Calculated properties

Calculations on a P interstitial (P_{i}) in trigonal Co2AlSi2 (P-3m1, No. 164) with DFT (r2SCAN) yield a M_tot(host cell + one P atom) − M_tot(host cell) of 0.00 μ_B.